Task: estimate the WC result for the Rb-K-Au-Bi compound Rb$_{2}$KAu$_{3}$Bi$_{2}$ [R$\bar{3}$m].
Answer: calculated band gap 0.96 eV

Q: What does LAK give for cubic trivanadium silicide?
A: The density of states within about 0.2 eV of the Fermi level is 1.372 states/eV per atom.

Task: estimate the MVS result for pyrochlore calcium pyrotantalate (uniaxial [110] strain of +1%).
Answer: calculated smallest direct gap 3.010 eV

Task: estimate the r²SCAN result for the Y-Co-In compound YCo$_{2}$In [Pmma].
Answer: volume 18.2 Å³ per atom

Task: estimate the DFT-LDA result for V4ZrS10 [P-3m1] (-3% biaxial strain in the (0001) plane).
Answer: density of states within about 0.4 eV of the Fermi level 0.621 states/eV per atom and largest spin moment on one atom 0.004 μB

Task: estimate the TASK result for MgHg$_{2}$S$_{3}$ (magnesium mercury sulfide) [Cc].
Answer: calculated band gap 1.76 eV

Q: What does r²SCAN give for Bi$_{2}$PY$_{3}$ [P$\bar{3}$m1]?
A: The volume is 28.4 Å³ per atom.

Task: estimate the HSEsol result for TiAg2Al [Fm-3m].
Answer: calculated band gap 0.00 eV

Q: What does PET-OMat-S (machine-learned potential) give for the Ta-Pd-Cu compound Ta$_{2}$Pd$_{4}$Cu$_{3}$ [C2/m]?
A: The lowest optical phonon at the zone centre (negative if imaginary) is 68.74 cm⁻¹.

Task: estimate the HSE result for Pb$_{3}$STe$_{2}$ [Immm].
Answer: formation energy -0.46 eV per atom

Q: What does r²SCAN give for CN$_{4}$OZr$_{6}$ [C2] (+1.5% (001) biaxial strain)?
A: The density of states within about 0.4 eV of the Fermi level is 0.296 states/eV per atom, the energy relative to the unstrained cell is 7.658 meV/atom and the mean in-plane stress, positive in tension is 6.534 GPa.

Task: estimate the GGA-PBEsol result for inverse spinel Mg2TiO4 [Imma] (+3% biaxial strain in the (010) plane, other dimensions held).
Answer: mean distance to the nearest neighbour 1.994 Å, shortest distance from Mg to its first shell of neighbours 1.991 Å and longest distance from Mg to its first shell of neighbours 2.174 Å

Task: estimate the GGA-PBEsol result for NaCdF3 [R3c] (on the lattice of NaHgF3).
Answer: mean distance to the nearest neighbour 2.245 Å and mean distance from the Cd site to its 6 nearest neighbours 2.254 Å

Q: What does BEEF-vdW give for the Ag-Pt-Cu-Al compound Ag$_{2}$PtCu$_{4}$Al$_{3}$ [P3m1]?
A: The density of states within about 0.2 eV of the Fermi level is 0.356 states/eV per atom.

Task: estimate the r²SCAN result for ScTaPt4Ga2 [P-6m2].
Answer: density of states within about 0.2 eV of the Fermi level 0.419 states/eV per atom

Task: estimate the GGA-PBEsol result for Cd$_{2}$SSeSn$_{2}$Te$_{2}$ [R3m].
Answer: density 6.647 g/cm³, mean distance to the nearest neighbour 2.909 Å, lattice constant a 4.199 Å, lattice constant c 40.66 Å and mean distance from the Cd site to its 6 nearest neighbours 2.909 Å

Q: What does DFT-LDA give for S$_{5}$Se$_{2}$TeZn$_{8}$ [P3m1] (-1.5% (0001) biaxial strain) (remark: doubtful: the gap is so narrow that the bands may be crossed or inverted)?
A: The calculated smallest direct gap is 0.123 eV.

Q: What does GGA-PBEsol give for the Ag-Sn compound Ag$_{5}$Sn$_{2}$ [P4/mmm]?
A: The bulk modulus is 87 GPa.

Task: estimate the rSCAN result for FeCoAs (iron cobalt arsenide) [P$\bar{6}$2m].
Answer: calculated band gap 0.00 eV

Q: What does r2SCAN+rVV10+SOC give for Br$_{4}$GePb [P2/m]?
A: The formation energy is -0.93 eV per atom.

Task: estimate the MACE-MPA-0 (machine-learned potential) result for the Ta-Nb compound TaNb$_{6}$ [I4/mmm].
Answer: elastic constant C11 232.4 GPa, elastic constant C12 128.1 GPa, elastic constant C13 128.4 GPa, elastic constant C33 235.9 GPa and elastic constant C44 -11.25 GPa

Q: What does r²SCAN give for the Ta-V-Fe-Ir compound Ta$_{2}$V$_{4}$FeIr [Pm] (+1% uniaxial deformation along [010], cell otherwise fixed)?
A: The mean distance to the nearest neighbour is 2.469 Å, the shortest distance from Ir to its first shell of neighbours is 2.684 Å and the longest distance from Ir to its first shell of neighbours is 2.777 Å.

Task: estimate the DFT-LDA result for SeSr$_{2}$Te [P4/nmm].
Answer: mean electron effective mass 0.20 electron masses

Task: estimate the r²SCAN result for BiO2 [C2/c] (+1% biaxial strain in the (001) plane).
Answer: hole mass (harmonic mean over directions) 1.979 m_e, energy relative to the unstrained cell 1.285 meV/atom and mean in-plane stress, positive in tension 1.663 GPa